Simulation summary

Compound  System  Theory  Remark  Hf-N distance at the transition state (a bond that the reaction breaks) [Å]  Lower bound on the transition state's imaginary frequency [cm-1]
Cu(100) (clean surface)  reaction HfCp(NMe2)3 → Hf(C5H5)(NMe2)2* + NMe2* (HfCp(NMe2)3 = (cyclopentadienyl)tris(dimethylamido)hafnium), 1.01 nm² supercell  r2SCAN+rVV10  crowded by its periodic images  2.85  126
clean NiAl(110)  reaction Hf(NEtMe)4 → Hf(NEtMe)3* + NEtMe* (Hf(NEtMe)4 = tetrakis(ethylmethylamido)hafnium), 0.92 nm² supercell  r2SCAN+rVV10  crowded by its periodic images  3.02  124